surface formed by adsorbing H atoms on bare amorphous InGaZnO4 at an areal density of 15.5 nm⁻², 1.16 nm² supercell by r2SCAN+rVV10 (remark: a rebuilt layer, which a real surface needn't reach; electrons probably enter the slab's conduction band, so it's sensitive to the cell and method; from a provisional projection; one patch of a glass that a learned potential made) => mean pre-modification ICOHP of the unbroken back bonds to O for a lifted surface Ga atom that binds 1 added H -6.49 eV, mean ICOHP after surface treatment for the intact gallium–oxygen back bonds of a lifted surface Ga attached to 1 added H -6.18 eV
wz-Al0.67Sc0.33N alloyed with As at an anion fraction of 2.08%, fully relaxed Al32Sc16N47As supercell, one special quasi-random structure by r2SCAN+rVV10 => mean Born effective charge of Al, ⊥ c 2.65 e, mean Born effective charge of aluminum parallel to the c axis 2.74 e, mean Born effective charge of Sc, ⊥ c 3.02 e, mean Born effective charge of scandium parallel to the c axis 3.36 e, mean Born effective charge of N, ⊥ c -2.79 e, mean Born effective charge of nitrogen parallel to the c axis -2.95 e
Si-H bond breaking in SiF3-H (etch species: HF2⁻, solvent: water), associative pathway, 3 additional explicit waters, etchant concentration 1 mol/L by ωB97M-V/SMD//B3LYP-D4 (remark: this method missed its lab check; no saddle was found, so a constrained structure stands in for it) => TS1 electronic energy relative to the free reactants (Si-F bond forms) -19.1 kJ/mol
tetragonal P42/nmc Hf0.5Zr0.5O2 with Ga substituting 3.12% of the cation sites and F substituting 1.56% of the anion sites, fully relaxed Zr16Hf15GaO63F supercell, one special quasi-random structure by PBEsol (remark: not checked against measurements) => theoretical VBM–CBM gap (counting any defect levels) 4.3 eV
ZnS (F-43m), cleavage on the (111) plane, cut between atomic planes 2.34 Å apart, with Zn outermost on one side and S on the other by r2SCAN => unrelaxed separation energy at an opening displacement of 1.4 Å 1.951 J/m2, unrelaxed separation energy at an opening displacement of 1.9 Å 2.433 J/m2, unrelaxed separation energy at an opening displacement of 2.6 Å 2.789 J/m2, unrelaxed separation energy at an opening displacement of 3.6 Å 3.005 J/m2
Cu2O(100) model of the Cu native oxide, with 5.6 bridging OH sites per nm², HfCl4 adsorbed on a full inhibitor layer of ethanol (bound by EtOH + OH* → C2H5O* + H2O; 5.6 per nm²), surface cell area 1.43 nm² by transition-state theory on optB88-vdW//r2SCAN+rVV10 (remark: not checked against measurements; with estimated vibrations) => log10[k_des,mol (s⁻¹)] at 150 °C 12.3
Cl-loss channel forming Ge(OH)2⁻ in DEA to gaseous GeCl(OH)2 by r2SCAN-D4//ωB97X-D3(BJ) (remark: not checked against measurements) => thermochemical reaction threshold ΔE(0 K) 1.89 eV
non-crystalline ZrSiO4, reaction Si-O + H2O → Si-OH + H-O of one molecule with one Si-O bond, scission of one typical 1.67 Å bond, first shell of attacked Si: 4 O, of departing O: 1 Si + 2 Zr, O-centered angles involving this bond 126° and 129° by PBE0-D3(BJ) on r2SCAN+rVV10 geometries (remark: a learned potential made the glass) => theoretical gamma-point energy gap of the simulation cell before exposure to the molecule 6.26 eV, theoretical supercell band gap at Γ with the unreacted molecule nearby 6.37 eV
C2H5 on α-cristobalite SiO2(101) with 4.9 single silanols per nm², not dissociated, surface concentration 0.61E14 cm-2 by rev-vdW-DF2//r2SCAN+rVV10 (remark: the same calculation in r2SCAN+rVV10 missed its lab check) => energy of adsorption, negative when adsorption is favorable -0.36 eV
zinc-blende AlSb, Te substituting for Sb (Te_Sb) by HSE06 => minimum Te–Al interatomic distance in charge state -1 2.69 angstrom, Te off-site displacement, q = -1 0.23 angstrom
antiparallel bilayer PtS2 with eclipsed interfacial anions (AbC CbA stacking), under +4% biaxial strain, stacking listed bottom to top, anions in uppercase by HSE06-D3(BJ) on r2SCAN+rVV10 geometries (remark: not checked against measurements; sensitive to the layer spacing, which this method didn't relax) => ΔE vs. AbC AcB stacking 197.90 meV per unit cell
gaseous NbI3 by PBE0-D3(BJ) => dipole moment 0.93 D, HOMO level -6.18 eV, theoretical ε_LUMO − ε_HOMO 2.49 eV, vibrational zero-point energy 4.7 kJ/mol, molar entropy under standard conditions of pressure, 298 K 404 J/(mol K), harmonic vibrational frequency of the most intense IR band 236 cm-1
AuAl (P21/m), Al vacancy, the 2e Al site whose nearest neighbor is Au at 2.61 Å, cell with β = 92° by PBEsol + defect scattering theory (remark: not checked against measurements) => orientationally averaged specific residual resistivity (dilute limit) 11.8 μΩ cm per at.%
isolated neutral La–Lu atom pair, lowest-lying state found, measured from the free-atom dissociation limit by scalar-relativistic LDA (remark: not checked against measurements) => pair interaction energy at an interatomic distance of 0.9 Å 455.3 eV, pair interaction energy at an interatomic distance of 1 Å 286.3 eV, pair interaction energy at an interatomic distance of 1.1 Å 182.4 eV, pair interaction energy at an interatomic distance of 1.2 Å 118.1 eV, pair interaction energy at an interatomic distance of 1.3 Å 76.99 eV, pair interaction energy at an interatomic distance of 1.4 Å 49.73 eV
Y-doped antipolar orthorhombic Pbca ZrO2 with 6.25% Y on the cation sites and 1.56% charge-compensating O vacancies on the O sites, coherent with the (111) plane of the polar phase at -2% biaxial strain, in its own most stable orientation, one SQS supercell (Zr30Y2O63) by LDA (remark: not checked against measurements) => energy above the polar Pca2_1 film -8.9 meV per formula unit
gaseous YEtCl2, name: dichloro(ethyl)yttrium by CCSD(T)//ωB97X-D3(BJ) (remark: not checked against measurements) => vertical ionisation energy (VIE) 8.99 eV, ionization energy (adiabatic) 8.10 eV, E(neutral) − E(anion) with both at the neutral equilibrium geometry 0.70 eV, adiabatic electron affinity (AEA) for forming the rearranged anion 1.10 eV, VDE of the rearranged anion 1.42 eV
gas-phase reaction Mo(OtBu)5 → Mo(OtBu)4 + OtBu by ωB97M-V//PBE0-D3(BJ) (remark: not checked against measurements; a ground state's spin is unsure) => reaction enthalpy for bond cleavage at 298 K 261.2 kJ/mol, ΔG_rxn at 298 K and 1 bar 199 kJ/mol, ΔG_rxn at 500 K and 1 bar 157 kJ/mol, ΔG_rxn at 700 K and 1 bar 115 kJ/mol
the reaction CCN* → C2* + N* on Si-terminated C54-TiSi2(111) by optB88-vdW//rev-vdW-DF2 (remark: the same calculation in rev-vdW-DF2 missed its lab check; the surface itself rearranges; a much lower path may exist) => intrinsic activation energy of the surface step, from the adsorbed reactant 1.23 eV
Ge-doped monoclinic Hf0.5Zr0.5O2 (P21/c) with 6.25% of cation sites substituted, coherent with the (001) plane of the polar phase at +1% biaxial strain, in its own most stable orientation, one SQS supercell (Hf15Zr15Ge2O64) by r2SCAN+rVV10 => crystal density 7.895 g/cm3, effective frequency of the polar phonons 347 cm-1
aqueous conversion of [NbO(C2H3O2)(OH)3(H2O)]⁻ (distorted octahedral, singlet, ligand bound by 1 carboxyl O) to [NbO(C2H3O2)(OH)3]⁻ (octahedral, singlet, ligand bound by 2 carboxyl O), balanced by liquid water; ligand, in any protonation state: acetate by ωB97M-V/SMD//B3LYP-D4 with no outer waters (remark: not checked against measurements) => ΔG⦵ at 25 °C -5.5 kJ/mol
(N, F) co-doped rutile TiO2 with 1 N and 1 F on O sites in 16 formula units, lowest arrangement found, stress-free, space group Fmm2, the ideal rutile cell's axes a ≤ b, single domain at 0 K and fixed strain by PBEsol (remark: the same calculation in r2SCAN+rVV10 missed its lab check; a very soft mode makes the permittivity uncertain along one axis; functionals disagree over twofold along one direction; functionals disagree on how polar it is; the cell is polar, so this may be a frozen ferroelectric's response; undoped rutile TiO2 comes out much too soft) => ⟨εs⟩ 423, static dielectric constant ε0 in the a direction 175, static relative permittivity along the b axis 175, static permittivity εc 920
gaseous Ir(PF3)3, name: tris(trifluorophosphine)iridium by ωB97X-D3(BJ) => minimum center–ligand bond length r(Ir–P) 2.149 angstrom, longest center-to-ligand Ir–P distance 2.205 angstrom, smallest angle between two Ir–P bonds at the same Ir atom 97 deg, maximum P–Ir–P valence angle 147 deg
reaction Pt(CH2)(CH3)(CO)2* → Pt(CH3)(CO)2* + CH2* on Si-terminated PtSi(011) (axes b < a < c) by RPBE//rev-vdW-DF2 (remark: this method puts whole depositions too far uphill) => reaction energy at infinite separation of the adsorbed species 0.23 eV
CO2 adsorbed on Ru(0001) with a precoverage of 9.8 CO nm⁻², supercell area of 1.02 nm² by r2SCAN+rVV10//rev-vdW-DF2 (remark: the same calculation in rev-vdW-DF2 missed its lab check on clean surfaces) => Ead (negative = bound) -0.65 eV